Simulation summary

| formula | space group | case | functional | result |
|---|---|---|---|---|
| Mo2NbIr | P4_2/mmc | - | r2SCAN meta-GGA | density 12.48 g/cm³; mean distance to the nearest neighbour 2.582 Å; lattice constant a 5.020 Å; lattice constant c 5.036 Å; mean distance from the Mo site to its 14 nearest neighbours 2.920 Å |
| CsScGeBr6 | P312 | at 4 GPa | MS2 | volume 31.6 Å³ per atom |